Task: estimate the r²SCAN result for EuLu2O4 (Pnma, #62).
Answer: shear elastic modulus 76 GPa and Young's modulus E 191 GPa

Task: estimate the r²SCAN result for Li2Sr3Sn5 (Cmcm, #63).
Answer: cell volume per atom 28.8 Å^3/atom

Q: What does r²SCAN give for the (110) surface of Co2VSn (Fm-3m) (no spin)?
A: The work function φ is 4.62 eV.

Q: What does HSE give for antifluorite Rb2Se (Fm-3m)?
A: The formation enthalpy is -1.16 eV atom⁻¹.

Q: What does r2SCAN+rVV10 give for Sn3As2Te6 (R-3m, #166)?
A: The ρ is 6.41 g/cm³ and the E_coh per atom is 2.97 eV atom⁻¹.

Q: What does RPBE give for Y8CN3 (R-3m, #166) (compare: mixture)?
A: The volume calculated with the RPBE functional is 21.96 Å^3/atom, the RPBE enthalpy of formation ΔHf at 0 K is -0.813 eV atom⁻¹ and the RPBE max. site moment is 0.00 μB.

Q: What does the study of a defect in HSE06 (with r2SCAN's lattice and size correction) give for a Mn_{Al} center in Al2BiAs (I-42d, #122)?
A: The HSE06 defect acceptor level above the VBM is 0.30 eV and the HSE06 trap depth of the deepest defect level, relative to the nearest band edge is 0.30 eV.

Q: What does a search for hops corrected in HSE06 (with a learned potential, which alone relaxed some or all structures) give for Ca2V2O7 (P-1) (ion: Cu, by: interstitial, directions: 1)?
A: The lowest barrier to long-range interstitial Cu migration with the HSE06 hybrid functional is 0.835 eV.

Q: What does r²SCAN give for GaHf6N3 (3 0 -1) (P2_1/m, #11)?
A: The work function φ is 4.04 eV.

Q: What does r²SCAN give for the (11-21) surface of C40 TaSi2 (P6422)?
A: The DFT-r2SCAN adsorption energy of atomic hydrogen is -0.33 eV, the r2SCAN-calculated adsorption energy E_ads for OH is -1.685 eV and the E_ads(H) − E_ads(OH) (r²SCAN) is 1.36 eV.

Q: What does r²SCAN give for Ba4Ge2Te5Se3 (P1)?
A: The cell volume per atom is 35.8 Å^3/atom.

Q: What does r²SCAN give for W4B3 (Pc, #7)?
A: The cell volume per atom is 11.4 Å^3/atom.

Q: What does a learned potential, on slabs that it relaxed and DFT didn't give for Mn2Cr3O12 (P21/c)?
A: The average surface energy of the equilibrium crystal shape from slabs relaxed with a machine-learned potential rather than DFT is 0.43 J/m^2, the percentage area of the dominant form in the equilibrium habit, from slabs optimised with a machine-learned interatomic potential and not DFT is 31 %, the flatness of the Wulff construction from slabs optimized with a machine-learned interatomic potential and not with DFT is 1.16, the equilibrium crystal shape (ECS) elongation from MLFF-relaxed slabs without DFT relaxation is 1.27 and the sphericity of the equilibrium crystal shape from slabs relaxed with a machine-learning potential rather than DFT is 0.87.

Q: What does r2SCAN+U give for low-temperature tetragonal La2NiO4?
A: The formation enthalpy is -3.04 eV atom⁻¹.

Task: estimate the the study of doping limits (r2SCAN, against HSE06's band edges) result for ordered Mg0.5Cd0.5Se (Pna2_1, #33).
Answer: p-type pinning level E_pin − E_VBM 0.07 eV, n-type doping limit below the CBM -0.49 eV and larger of the doping-limit offsets EC − E_lim(n) and E_lim(p) − EV 0.07 eV

Q: What does r²SCAN give for Ag3In2 (P-3m1, #164)?
A: The cell volume per atom is 21.5 Å^3/atom.

Task: estimate the BEEF-vdW, on RPBE's structures result for the (100) surface of Ni5IrIn3PbSn2 (Pmm2).
Answer: energy of adsorption Ead of hydrogen at the BEEF-vdW level -0.52 eV, energy of adsorption Ead of sulfur at the BEEF-vdW level -1.42 eV and BEEF-vdW adsorption energy of H relative to that of S 0.90 eV

Q: What does PBEsol against the same mixture relaxed again give for Ti3B3N (Cmcm, #63) (compare: mixture)?
A: The PBEsol energy relative to the mixture of competing phases is 25 meV atom⁻¹.

Task: estimate the r2SCAN+rVV10 result for Cd3BeSe4 (I-42m, #121).
Answer: effective hole mass mh* along the direction of smallest mass 0.69 m₀, maximum eigenvalue of the hole effective-mass tensor 0.72 m₀, magnitude of the exchange splitting of the valence band edge 0.00 eV and VB1–VB2 splitting at the VBM 0.00 eV

Task: estimate the r2SCAN+rVV10 result for Hg2ZnTeS2 (Cmc21).
Answer: formation enthalpy -0.37 eV atom⁻¹

Q: What does r²SCAN give for WGe2 (1 1 0) (I4/mmm, #139)?
A: The surface energy γ is 1.85 J/m^2.

Q: What does r2SCAN+rVV10 give for Sc5Ga2Sb (Cmcm, #63)?
A: The calculated bandgap is 0.00 eV.

Q: What does r²SCAN give for KLi2BO3 (Pnma, #62) (remark: may include the filling of a band)?
A: The Li extraction potential at the weakest-binding occupied site is 4.34 V and the binding energy of the most easily removed Li atom is 4.34 eV.

Q: What does r²SCAN give for TaGe2 (P6222)?
A: The shear elastic modulus is 117 GPa and the Young's modulus E is 284 GPa.

Task: estimate the an optimally tuned hybrid (PBE-based, with a spin-orbit correction) result for wolframite-type MgWO4 (P2/c).
Answer: calculated energy difference ΔEg between the smallest direct and fundamental band gaps using the optimally tuned (OT) hybrid 0.06 eV

Q: What does r2SCAN+rVV10 give for TiZn2In (P4/mmm, #123)?
A: The shear elastic modulus is 67 GPa and the Young's modulus E is 168 GPa.

Q: What does r2SCAN+rVV10 give for Rb2PtTe2 (Immm, #71)?
A: The shear elastic modulus is 10 GPa and the Young's modulus E is 27 GPa.

Q: What does RPBE give for Ho2In (11-20) (P6_3/mmc, #194)?
A: The RPBE adsorption energy of H is -1.07 eV.

Q: What does r²SCAN give for the (11-20) surface of Zr5CuBi3 (P63/mcm)?
A: The surface energy γ is 1.23 J/m^2.

Q: What does r²SCAN give for Ti3Ta2MoB4 (Amm2, #38)?
A: The magnetization M is 0.00 μB/atom.

Task: estimate the r²SCAN result for BaLaTe4 (1 0 0) (C2/m, #12).
Answer: surface energy γ 0.29 J/m^2

Task: estimate the r²SCAN result for BaVO3 (P-3m1).
Answer: cell volume per atom 12.8 Å^3/atom